DFT results

Calculations on Y- and V-codoped o-Hf0.5Zr0.5O2 (Pca2₁), Y at 9.38% and V at 9.38% of the cation sublattice (zero external stress, random alloy modelled by one Hf13Zr13Y3V3O64 SQS) with r²SCAN+rVV10 (remark: the polar phase is strongly distorted) yield an effective coordination of V atoms of 4.5, a mean bond length of vanadium atoms of 1.822 Å, an effective coordination of O atoms of 3.0 and a mean bond length of oxygen atoms of 2.079 Å.